Simulation summary

Q: What does PBEsol on HSE06 geometries give for Sn at a substitutional site complexed with a Ni interstitial in diamond cubic elemental silicon (charge +1, spin 1/2, about Cs symmetry, nucleus: Si with 4 Si at 2.34 to 2.37 Å, 4.46 Å from the atom with the most spin, mean of 2 alike) (remark: sensitive to the k-mesh; the isotropic part lacks core polarization)?
A: The ²⁹Si isotropic hyperfine coupling constant is -2.38 MHz and the ²⁹Si anisotropic hyperfine parameter b (with A∥ = a + 2b) is -2.03 MHz.

Task: estimate the hybrid DFT (HSE06) result for Si on Ga's site next to a vacancy of Ga in zinc-blende GaAs (space group F-43m) (charge 0, spin 1, about C1 symmetry, nucleus: Si with 4 As at 2.36 to 2.40 Å, part of the defect, 6.11 Å from the atom with the most spin) (remark: the ground state is unsure; the isotropic part lacks core polarization).
Answer: ²⁹Si isotropic hyperfine coupling constant -0.98 MHz and ²⁹Si anisotropic hyperfine parameter b (with A∥ = a + 2b) -0.53 MHz